Calculated properties

We ran revTPSS on Al5MoTi2 (Pmm2) and found that its DOS within ~0.2 eV of EF is 0.580 states/eV per atom. When Sn2Cu3Ni3 (Pmm2) is calculated with LDA, the E_form is -0.13 eV atom⁻¹. We ran rigid-ion Morse (force field) on ZnMgO2 (P3m1) (-0.75% uniaxial strain along [0001]) and found that its atomic volume is 11.8 Å3/atom. We ran PW91 on Zr2SrBaO6 (Pmm2) and found that its conduction-band effective mass is 0.59 m0. We ran r²SCAN+rVV10 on HfIn2SiO7 (Cm) and found that its calculated direct gap Eg,dir is 3.321 eV. We ran LDA on FeCo3S8 (R-3) and found that its net magnetic moment μ is 0.23 Bohr magnetons per atom. When Pb2CGe (P-4m2) is calculated with r²SCAN, the E_form is 0.98 eV atom⁻¹. We ran vdW-DF-cx on HfZrO4 (Pmmn) (+1% biaxial strain in the (001) plane) and found that its calculated direct gap Eg,dir is 4.033 eV. When α-PbO2-type TiO2 is calculated with GFN1-xTB (tight binding), the calculated direct gap Eg,dir is 2.036 eV. Experimentally, TiO2 (anatase, I41/amd) has a smallest direct gap of 3.5 eV. We ran PET-MAD-S 1.6 (machine-learned potential) on an atomically thin sheet of ReMoS4 and found that its E_form is -0.69 eV atom⁻¹. We ran PBEsol on wurtzite BeS (at 10 GPa) and found that its calculated direct gap Eg,dir is 5.034 eV. When B4N3P (P-6m2) is calculated with r²SCAN+D3(BJ) (remark: doubtful: the gap is so narrow that the bands may be inverted), the conduction-band effective mass is 0.04 m0. We ran PBEsol on Co6WTa (P-6m2) (-1% uniaxial strain along [0001]) and found that its atomic volume is 11.3 Å3/atom. We ran MACE-MPA-0 (machine-learned potential) on TiSi3C4 (P-4m2) (+1.2% uniaxial strain along [001]) and found that its atomic volume is 11.3 Å3/atom. We ran LDA on Sn4ZrS8Se2 (P3m1) (+1% biaxial strain in the (0001) plane) and found that its calculated direct gap Eg,dir is 1.038 eV. We ran HSEsol on MnS (P63/mmc) (-3.6% uniaxial strain along [0001]) and found that its net magnetic moment μ is 0.00 Bohr magnetons per atom. We ran Stillinger-Weber (force field) on CdZnS2 (P3m1) (-3.6% uniaxial strain along [1-100], other dimensions held) and found that its energy difference ΔE with respect to the unstrained lattice is 12.19 meV/atom and its σ (uniaxial, tension positive) is -4.750 GPa. When W2SeTe3 (P3m1) is calculated with MACE-MPA-0+D3(BJ) (machine-learned potential), the atomic volume is 23.4 Å3/atom. We ran PBEsol on NaSn2 (I4/mmm) and found that its E_form is -0.13 eV atom⁻¹. Experiment gives NaSn2 (phase not stated) a formation enthalpy of -20 kcal/mol (298 K). When NiFeO2 (Fd-3m) is calculated with PBEsol (remark: not the ground state; doubtful: it includes the strain energy of another functional's geometry), the energy relative to the ordered R-3m structure is 6.364 meV/atom. We ran PBEsol on an atomically thin sheet of LaTe2I2 and found that its calculated direct gap Eg,dir is 1.286 eV. When Au2PdIn (P4/mmm) is calculated with PET-MAD-S 1.6 (machine-learned potential), the K0 is 117 GPa. We ran PBEsol on Co6MoTi (P-6m2) (+2.4% biaxial strain in the (0001) plane) and found that its atomic volume is 11.4 Å3/atom. We ran PET-OMat-S+D3(BJ) (machine-learned potential) on HgCdTe2 (P3m1) (-1% biaxial strain in the (0001) plane) and found that its wavenumber of the lowest-lying optical phonon at the Brillouin zone centre (negative if imaginary) is 19.56 1/cm.